DFT results

The complex formed by Si substituting for Ga and a Ga vacancy in gallium nitride GaN (-1 charge state, S = 1/2, symmetry close to C1) was studied in r2SCAN on HSE06 geometries, where its total spin-up minus spin-down population of the Ga atoms equals -0.02 electrons, its total spin-up minus spin-down population of the N atoms equals 1.02 electrons and its total spin-up minus spin-down population of the Si atoms equals 0.00 electrons. Within DFT-HSE06, Li on Zn's site next to N on O's site in InGaZnO4 [P2/m] (Ga and Zn ordered in rows, charge -1, spin 1/2, on the O site with 2 Ga and 2 Zn at a mean 2.03 Å, about Cs symmetry) is found to have a total spin-up minus spin-down population of the Ga atoms of -0.01 electrons, a total spin-up minus spin-down population of the In atoms of 0.00 electrons, a total spin-up minus spin-down population of the Li atoms of 0.01 electrons, a total spin-up minus spin-down population of the N atoms of 0.88 electrons, a total spin-up minus spin-down population of the O atoms of 0.12 electrons and a total spin-up minus spin-down population of the Zn atoms of 0.00 electrons.